Calculated properties

PBEsol predicts that LiAg3 in P6_3/mmc, hexagonal has an E_form of -0.13 eV/atom.
PBE predicts that Pb2SSe in P4/nmm (remark: doubtful: it includes the strain energy of another functional's geometry) has an E_form of -0.53 eV/atom.
PBE predicts that CoRh in P4/mmm, tetragonal (1/1 SL) has an E_form of 0.08 eV/atom.
MS2 gives GeSnO4 in P2_1/m, monoclinic (remark: doubtful: it includes the strain energy of another functional's geometry) an E_form of -1.76 eV/atom.